DFT results

Q: What does r2SCAN+DMFT at 600 K with a fixed double counting, paramagnetic, from the conductivity under 0.5 eV give for ErMn2Ge2 [I4/mmm]?
A: The effective plasma frequency ωp from the DMFT optical spectral weight below 0.5 eV is 2.89 eV.